Computed values

rhombohedral barium zinc selenide BaZnSe$_{2}$ (space group R-3m), at 6 GPa by PBE -> volume 24.7 Å³ per atom
tetragonal Al2 Nb1 O12 Sr4 Ta1 (space group I4/mmm) by PBEsol -> calculated band gap 0.75 eV
orthorhombic ordered Ge$_{0.75}$Si$_{0.25}$O$_{2}$ (space group Cmmm) by PBE -> volume 9.3 Å³ per atom
tetragonal ordered Sc$_{0.5}$In$_{0.5}$N (space group P4/mmm) by PBE -> lowest optical phonon at the zone centre (negative if imaginary) 144.2 cm⁻¹
orthorhombic Fe$_{3}$CoPdNi$_{7}$ intermetallic (space group Pmm2) by PET-OMat-S (machine-learned potential) -> shear modulus (Hill average) 92.21 GPa, Young's modulus (Hill average) 224.0 GPa
SrPbRu2O6 (space group I-42m), +0.5% biaxial strain in the (110) plane by PBEsol -> calculated band gap 0.00 eV
cubic hafnium nitride Hf$_{3}$N$_{4}$ (space group I-43d) by r2SCAN -> mean electron mass 0.56 electron masses
Li3Ni3MnO8 (space group C2/m) by PBE+U -> largest spin moment on one atom 3.120 μB